Computed values

[ωB97M-V//ωB97X-D3(BJ)] metathesis reaction MoBr₄ + SiH₂I₂ → MoBr₃I + SiH₂BrI in the gas phase (remark: not checked against measurements): reaction enthalpy at 298 K = -9.1 kJ/mol, Gibbs energy of reaction at 100 °C and 1 bar = -14.8 kJ/mol, Gibbs energy of reaction at 200 °C and 1 bar = -16.4 kJ/mol, Gibbs energy of reaction at 300 °C and 1 bar = -17.9 kJ/mol, Gibbs energy of reaction at 400 °C and 1 bar = -19.5 kJ/mol
[CCSD(T)//ωB97X-D3(BJ)] the gas-phase protolysis GeH(OH)3 + H2O → Ge(OH)4 + H2: reaction enthalpy at 298 K = -40.2 kJ/mol
[ωB97M-V//ωB97X-D3(BJ)] the gas-phase ligand exchange Nb(CH3)3Cl2 + Zn(C2H5)2 → Nb(C2H5)(CH3)3Cl + Zn(C2H5)Cl (remark: not checked against measurements): reaction enthalpy at 298 K = 11.7 kJ/mol, Gibbs energy of reaction at 100 °C and 1 bar = 15.5 kJ/mol, Gibbs energy of reaction at 200 °C and 1 bar = 15.6 kJ/mol, Gibbs energy of reaction at 300 °C and 1 bar = 15.5 kJ/mol, Gibbs energy of reaction at 400 °C and 1 bar = 15.2 kJ/mol
[CCSD(T)//ωB97X-D3(BJ)] gas-phase reaction In(CH₃)₂Cl + HCl → In(CH₃)Cl₂ + CH₄: reaction enthalpy at 298 K = -127.4 kJ/mol
[PBE0-D3(BJ)//ωB97X-D3(BJ)] the gas-phase ligand exchange Cu(acac)2 + SiH(CH3)3 → CuH(acac) + Si(CH3)3(OC(CH3)(CHC(CH3)(O))), acac: acetylacetonate (remark: not checked against measurements): reaction enthalpy at 298 K = 99.6 kJ/mol
[r2SCAN-D4//ωB97X-D3(BJ)] the gas-phase protolysis Rh(CH2CHCH2)3 + HBr → Rh(CH2CHCH2)2Br + CH3CHCH2 (remark: the same calculation in ωB97M-V missed its lab check on transition metals' reaction enthalpies): reaction enthalpy at 298 K = -64.9 kJ/mol
[PW6B95-D3(BJ)//ωB97X-D3(BJ)] metathesis reaction RuF₅ + Al(C₂H₅)₃ → Ru(C₂H₅)F₄ + Al(C₂H₅)₂F in the gas phase (remark: not checked against measurements): reaction enthalpy at 298 K = -331.9 kJ/mol
[PW6B95-D3(BJ)//ωB97X-D3(BJ)] metathesis reaction HfH₂I₂ + AlH₃ → HfH₃I + AlH₂I in the gas phase (remark: not checked against measurements): reaction enthalpy at 298 K = 53.0 kJ/mol
[PBE0-D3(BJ)//ωB97X-D3(BJ)] metathesis reaction WO(C₂H₅)F₃ + Zn(C₂H₅)₂ → WO(C₂H₅)₂F₂ + Zn(C₂H₅)F in the gas phase (remark: not checked against measurements): reaction enthalpy at 298 K = 20.0 kJ/mol
[r2SCAN-D4//ωB97X-D3(BJ)] gas-phase oxidative addition Ir(hfac)(CO) + N2H4 → Ir(hfac)(NH2)2(CO), hfac: hexafluoroacetylacetonate (remark: the same calculation in ωB97M-V missed its lab check on transition metals' reaction enthalpies): reaction enthalpy at 298 K = -253.7 kJ/mol
[r2SCAN-D4//ωB97X-D3(BJ)] gas-phase reaction MoCl₄ + CH₃SH → Mo(CH₃S)Cl₃ + HCl (remark: the same calculation in ωB97M-V missed its lab check on transition metals' reaction enthalpies): reaction enthalpy at 298 K = 7.2 kJ/mol
[ωB97M-V//ωB97X-D3(BJ) (ωB97X-V for some structures)] metathesis reaction ReCl₅ + Zn(C₂H₅)₂ → Re(C₂H₅)Cl₄ + Zn(C₂H₅)Cl in the gas phase (remark: not checked against measurements; strong spin-orbit coupling is left out): reaction enthalpy at 298 K = -124.3 kJ/mol, Gibbs energy of reaction at 100 °C and 1 bar = -124.3 kJ/mol, Gibbs energy of reaction at 200 °C and 1 bar = -124.8 kJ/mol, Gibbs energy of reaction at 300 °C and 1 bar = -125.4 kJ/mol, Gibbs energy of reaction at 400 °C and 1 bar = -126.0 kJ/mol